DFT results

1. Zn5SeTe4 (Cm), +2% uniaxial strain along [001]: mBJ calculated minimum direct band gap 2.208 eV
2. orthorhombic ordered Mg₀.₂Cd₀.₄Zn₀.₄O (C222₁): r²SCAN (remark: doubtful) mh* (harmonic average over directions) 1.757 m₀
3. ScInTe3 (Cmc21), -4.5% uniaxial strain along [100]: rev-vdW-DF2 (remark: doubtful: the gap is so narrow that the bands may be crossed or inverted) calculated E_gap 0.0 eV
4. tetragonal PtMo₇ (P4/mmm): SevenNet-0 (machine-learned potential) lowest optical-branch frequency at the BZ center (negative for an imaginary mode) -74.39 cm⁻¹
5. orthorhombic Cd₂Ba (Cmmm), using the BaAg₂ cell parameters: GGA-PBEsol bulk modulus K 41 GPa
6. bcc silicon: AM05 electronic DOS in a window of about ±0.2 eV centered on the Fermi energy 0.443 states/eV per atom, mean carrier speed at the Fermi energy 18.56 10⁵ m/s
7. monoclinic Cu₂Ni₈Fe (C2/m): MACE-MPA-0 (machine-learned potential) volume per atom 11 Å3/atom
8. Nb4W2PtCu (R-3m): SevenNet-0 (machine-learned potential) formation energy per atom -0.1 eV atom⁻¹
9. orthorhombic Cu₂ZnGeS₄ (copper zinc germanium sulfide) (Aem2): GGA-PBEsol volume per atom 18 Å3/atom
10. orthorhombic B₄P₃Bi (Amm2): GGA-PBEsol Debye temperature from elastic wave velocities 636.7 K
11. trigonal PtSn₂HfS₈ (P3m1), +2.4% biaxial strain parallel to (0001): TM median energy of optical excitations 4.235 eV
12. orthorhombic Sn₃Ag₃Y₃SrBa₂ (Imm2), +1% biaxial strain parallel to (100): GGA-PBEsol volume per atom 29 Å3/atom
13. Sn4Zn4SeSTe6 (P-1): PET-MAD-S 1.6 (machine-learned potential) formation energy per atom -0.3 eV atom⁻¹
14. orthorhombic MgGeP₂ (magnesium germanium phosphide) (Amm2): HSE calculated E_gap 0.0 eV; vs experimental value: MgGeP2 (sphalerite, F-43m): band gap = 2.0 eV
15. cubic Ru₃Cr (Pm-3m): RPA@PBEsol (remark: doubtful: it includes the strain energy of another functional's geometry) formation energy per atom 0.1 eV atom⁻¹
16. Hf2TaS2Se4 (P3m1), +0.8% uniaxial strain along [0001]: vdW-DF-C09 electronic DOS in a window of about ±0.2 eV centered on the Fermi energy 0.306 states/eV per atom
17. hexagonal ordered GaSe₀.₇₅S₀.₂₅ (P6₃mc), uniaxial strain ε = +1.2% along [1-100]: r²SCAN+D3(BJ) (remark: doubtful) cell parameter along the c axis 31.78 Å
18. tetragonal Zr₂Ba₂N₅ (P4/mmm): DFT-LDA electronic DOS in a window of about ±0.2 eV centered on the Fermi energy 0.672 states/eV per atom
19. CrB-type niobium monoboride (Cmcm), +2.25% biaxial strain parallel to (001): r²SCAN reflectance at 589 nm 51.85 %, refractive index n (λ = 589 nm) 3.194, extinction coefficient κ (λ = 589 nm) 2.991, refractive index n (λ = 193 nm) 1.943, extinction coefficient κ (λ = 193 nm) 2.298
20. tetragonal SnBeCdMgS₄ (I-4): LMBJ mh* (harmonic average over directions) 0.540 m₀
21. monoclinic Bi₅GeS₅ (C2/m): GGA-PBEsol electronic DOS in a window of about ±0.4 eV centered on the Fermi energy 0.363 states/eV per atom
22. monoclinic ordered In₃P₀.₅Sb₁.₅Bi (Cm): r²SCAN electronic DOS in a window of about ±0.4 eV centered on the Fermi energy 0.075 states/eV per atom
23. rhombohedral PtPd₃Te₆ (R3m): GGA-PBEsol (remark: doubtful) formation energy per atom -0.4 eV atom⁻¹
24. monoclinic ordered HfMo₀.₅W₀.₅O₅ (Pm), -0.5% biaxial strain parallel to (001): GGA-PBEsol calculated E_gap 1.0 eV